crystal & space group & functional & result \\
\hline
IrPTe & P2₁3 & r2SCAN & 11 component of the elastic stiffness tensor in Voigt notation 364 GPa; 12 component of the elastic stiffness tensor in Voigt notation 69.4 GPa; 44 component of the elastic stiffness tensor in Voigt notation 95.2 GPa \\
MnSeS & R3m & r²SCAN+rVV10 & me* in the ab plane 0.74 m0; me* along c 6.2 m0 \\